HISS predicts that the (100) surface of CsRbPdSe2 (space group Imm2) (7.6 Å film) has an IP of 2.92 eV.
HSE03 gives a sheet of ordered Sn$_{0.5}$Ge$_{0.5}$Se$_{2}$ (space group P2$_{1}$/m) (2 monolayers) (remark: doubtful: this k-mesh is coarse for a metal) an IP of 6.19 eV.
HSE06 gives a (110) film of LiCl (about 12 Å thick, with Cu for the outermost Li) an IP of 7.38 eV.
HSE06 predicts that the (11-20) surface of Ca$_{2}$SnTe$_{3}$ (calcium tin telluride) (space group P-3m1) (t$_{film}$ = 11.1 Å) has an IP of 4.35 eV.
HISS+SOC predicts that ordered Cd$_{0.25}$Zn$_{0.75}$Te(0 1 0) (space group Cm) (t$_{film}$ = 10.9 Å) has an IP of 5.76 eV.
PBEsol predicts that the (11-20) surface of Pd2TeSe6 (space group P-31m) (10.1 Å film) has an IP of 4.82 eV.
LDA gives the (0 0 1) surface of Ca$_{2}$CdO$_{3}$ (calcium cadmium oxide) (space group Immm) (t$_{film}$ = 15.0 Å) an IP of 3.29 eV.
HSE06 gives the (1 0 0) surface of Gd$_{2}$Te$_{3}$ (gadolinium telluride) (space group Pnma) (t$_{film}$ = 11.9 Å) an IP of 6.23 eV.
N12-SX predicts that a sheet of ordered W$_{0.5}$Mo$_{0.5}$S$_{0.5}$Se$_{1.5}$ (remark: doubtful) has an IP of 5.79 eV.
HSE12s gives the (1 1 1) surface of ThS$_{2}$ (thorium sulfide) (space group Fm-3m) (t$_{film}$ = 11.4 Å) an IP of 6.83 eV.
r²SCAN+D3(BJ)-ATM predicts that the (001) surface of RbNaCdO2 (space group C2/c) (7.2 Å film) has an IP of 3.87 eV.
HSE03 predicts that a two-dimensional structure of S4SeSn3Te (remark: doubtful) has an IP of 6.47 eV.
HSE06+D3 gives a sheet of Hf2S3Te (space group Pm) (2 layers) (remark: doubtful) an IP of 5.30 eV.
HSE06 gives the (100) surface of InGa2N2As (space group Imm2) (6.9 Å film) an IP of 4.57 eV.
mBEEF gives Al$_{4}$GaN$_{2}$P$_{3}$(1 0 0) (space group I-4m2) (t$_{film}$ = 5.4 Å) an IP of 4.79 eV.
HSE06 predicts that a sheet of ordered InTe$_{0.125}$S$_{0.25}$Se$_{0.625}$ (remark: doubtful) has an IP of 6.35 eV.
HSE06 gives CdRb$_{2}$Cl$_{2}$Br$_{2}$(0 0 1) (space group I4/mmm) (t$_{film}$ = 8.4 Å) an IP of 6.62 eV.
r2SCAN gives the (1 0 0) surface of MgZn$_{5}$O$_{6}$ (magnesium zinc oxide) (space group C2/m) (t$_{film}$ = 19.1 Å) an IP of 5.19 eV.
r2SCAN predicts that the (0 1 0) surface of Pb$_{3}$Sn$_{2}$S$_{5}$ (lead tin sulfide) (space group C2/m) (t$_{film}$ = 8.2 Å) has an IP of 4.51 eV.
LDA predicts that InSb$_{2}$Se(1 0 0) (space group P-1) (t$_{film}$ = 8.0 Å) has an IP of 5.11 eV.
r²SCAN+rVV10 gives ordered AlP$_{0.5}$As$_{0.25}$Sb$_{0.25}$(11-20) (space group P3m1) (t$_{film}$ = 4.0 Å) an IP of 5.85 eV.
HSE06 predicts that the (010) surface of Al2Ge2O7 (space group P21/c) (14.4 Å film) has an IP of 9.03 eV.
r²SCAN+D3(BJ) gives the (0 0 1) surface of K$_{2}$CdSnS$_{4}$ (potassium cadmium tin sulfide) (space group I-42m) (t$_{film}$ = 10.1 Å) an IP of 6.07 eV.
PBEsol gives the (010) surface of HfMnO4 (space group P2/c) (5.1 Å film) (remark: not the ground state) an IP of 6.71 eV.
PBEsol predicts that ordered Cd$_{0.75}$Hg$_{0.25}$Se(0 1 0) (space group Pmc2$_{1}$) (t$_{film}$ = 14.9 Å) has an IP of 5.60 eV.
TASK predicts that the (001) surface of Sr2Pb (space group Pnma) (20.2 Å film) has an IP of 2.07 eV.
r²SCAN+D3(BJ)-ATM gives the (0 0 1) surface of CuBiO$_{3}$ (copper bismuth oxide) (space group P2$_{1}$/c) (t$_{film}$ = 4.2 Å) an IP of 5.54 eV.
r²SCAN+rVV10 gives the (10-10) surface of SrNiO$_{3}$ (strontium nickel oxide) (space group P6$_{3}$mc) (t$_{film}$ = 9.3 Å) an IP of 4.50 eV.
PBEsol predicts that Ag$_{2}$BaGeS$_{4}$(0 0 1) (space group I222) (t$_{film}$ = 4.0 Å) has an IP of 5.68 eV.
r²SCAN+rVV10 gives trirutile VTa$_{2}$O$_{6}$(1 0 0) (t$_{film}$ = 4.8 Å) (remark: not the ground state) an IP of 5.58 eV.
PBEsol predicts that the (0 0 1) surface of YS$_{2}$ (yttrium sulfide) (space group P2$_{1}$/c) (t$_{film}$ = 15.4 Å) has an IP of 5.17 eV.
TASK gives Ti$_{2}$GeO$_{6}$(0 0 1) (space group P4$_{2}$/mnm) (t$_{film}$ = 17.6 Å) an IP of 6.09 eV.